We ran r²SCAN+rVV10 on the (001) face of InGaS2 [No. 15] and found that its ionization potential (IP) is 5.85 eV. When PtTe5 [No. 10] is calculated with r²SCAN+rVV10, the magnetic moment per atom is 0.00 μB/atom. We ran DFT (r2SCAN) on a neutral Bi vacancy (V_Bi) in BiFeCl4 [No. 50] (at the Bi-rich extreme) and found that its defect formation energy is 0.24 eV. When RbCr3O5 [P21/m] is calculated with DFT (r2SCAN), the crystal density is 5.06 g/cc, the energy relative to competing phases is -25 meV per atom and the cohesive energy (E_coh) is 5.12 eV/atom. We ran DFT (r2SCAN) on CaCu3Al2 [Cmmm] and found that its enthalpy of formation is -0.30 eV/atom. We ran DFT (r2SCAN) on a H interstitial defect (H_i) in Pd4Zn3Si [No. 229] and found that its change in the cell's net magnetic moment due to a single hydrogen interstitial is 0.00 μ_B. We ran hybrid DFT (HSE06) on spinel Mg2GeO4 and found that its calculated electronic band gap is 5.22 eV. In the lab, Mg2GeO4 (spinel, Fd-3m) shows an optical gap of 5.1 eV (film, spectroscopic ellipsometry). When ThPa2Te9 [No. 14] is calculated with optB86b-vdW, the magnetic moment per atom is 0.00 μB/atom. We ran DFT (r2SCAN) on PaHfMoRe3 [No. 186] and found that its magnetic moment per atom is 0.00 μB/atom. We ran PBE0 on Ba7Ca8Ni(O2)16 [No. 1] and found that its energy relative to competing phases is 95 meV per atom. When CaO [No. 63] is calculated with DFT (r2SCAN), the crystal density is 3.12 g/cc, the energy relative to competing phases is 96 meV per atom and the cohesive energy (E_coh) is 5.58 eV/atom. In experiments on CaO (Fm-3m), the density is 3.35 g/cm³ (theoretical density) and the cohesive energy is 5.503 eV per atom (standard enthalpy of atomization). We ran hybrid DFT (HSE06) on Li8GeO6 [P63cm] and found that its calculated electronic band gap is 5.50 eV. When the (11-26) face of Sc5Zr2Ta3Os10 [No. 160] is calculated with DFT (r2SCAN), the surface energy σ is 2.99 J/m². When LuWN3 [No. 60] is calculated with DFT (r2SCAN), the cell volume per atom is 15.0 Å3/atom. We ran DFT (r2SCAN) on W2MoGa [P4/nmm] and found that its B0 is 238 GPa. We ran DFT (r2SCAN) on the (311) face of LiScRuTe [No. 216] (remark: may be polar) and found that its surface energy σ is 0.99 J/m². When Dy5W(BO3)6 [No. 2] is calculated with DFT (r2SCAN) (remark: 4f moments left out; the magnetic order is undecided), the magnetic moment per atom is 0.10 μB/atom. We ran DFT (r2SCAN) on the (114) face of Mn3Co4Si [No. 139] and found that its work function is 4.50 eV. We ran r²SCAN+rVV10 on KHgSnNb3S6 [No. 173] and found that its cell volume per atom is 20.9 Å3/atom. We ran DFT (r2SCAN) on K8Tl3MgNbO3F12 [I4mm] and found that its enthalpy of formation is -2.76 eV/atom. When In2V2O7 [Fd-3m] is calculated with hybrid DFT (HSE06), the maximum magnetic moment on an individual atom is 0.81 μ_B, the μ_0M_s is 0.20 T and the energetic preference for ferromagnetism over the lowest-lying alternative ordering is 2 meV per magnetic atom. When LaThC2 [No. 166] is calculated with r²SCAN+rVV10, the cell volume per atom is 19.2 Å3/atom. We ran hybrid DFT (HSE06) on Sr2Ca2Ru2O9 [No. 150] and found that its maximum magnetic moment on an individual atom is 1.47 μ_B, its μ_0M_s is 0.00 T and its energetic preference for ferromagnetism over the lowest-lying alternative ordering is -12 meV per magnetic atom. When Sr4Nd4Ga3AlO16 [No. 5] is calculated with rev-vdW-DF2, the enthalpy of formation is -2.98 eV/atom. We ran r²SCAN+U on the (011) face of BaVO3 [No. 1] and found that its adsorption energy E_ads of NH3 on a surface metal or metalloid cation is -1.09 eV. When MgZn2S3 [Cmc21] is calculated with hybrid DFT (HSE06), the enthalpy of formation is -1.17 eV/atom. We ran r²SCAN+rVV10 on orthorhombic CsSnBr3 [No. 62] and found that its cell volume per atom is 38.0 Å3/atom. When Hf3P2N2 [No. 166] is calculated with DFT (r2SCAN), the magnetic moment per atom is 0.00 μB/atom. When ScZrRh2SbTe [No. 115] is calculated with r²SCAN+rVV10, the shear modulus is 61 GPa and the E is 160 GPa. We ran DFT (r2SCAN) on Ca12Te4O25 [P1] and found that its B0 is 107 GPa. We ran hybrid DFT (HSE06) on Be13Se15 [Pmmn] and found that its calculated electronic band gap is 0.82 eV. We ran DFT (r2SCAN) on Pd4Pt2SnSi2 [No. 6] and found that its cell volume per atom is 15.3 Å3/atom.